At the HSE06 hybrid DFT level, a NH-decorated O vacancy near the interface of orthorhombic HfO₂(100) on an amorphous SiO₂ layer (0.3 Å beyond interface 1, inside orthorhombic HfO₂) (remark: one site in one model; not checked against measurements) shows a passivation reaction energy (negative if exothermic) exchanging atoms with N2 molecules and H2 molecules (Fermi level at mid-gap of orthorhombic HfO2) of -1.26 eV and a passivation reaction energy (negative if exothermic) from NH3, releasing H2 (Fermi level at mid-gap of orthorhombic HfO2) of -0.15 eV.
According to r2SCAN+rVV10, wurtzite-type AlN containing O at 6.25% of anion sites and charge-balancing cation vacancies at 2.08% of cation sites ((0001) film at +2% biaxial strain, Al47N45O3 cell, lowest unconstrained path found for polarization reversal in 48 formula units) (remark: not checked against measurements) has a polarization switching barrier of 75.0 meV per formula unit.